Simulation summary

formula; space group; system; method; volume [Å³/atom]
SrZn2Ge2; I4/mmm; -2% biaxial strain in the (001) plane; r²SCAN; 19.8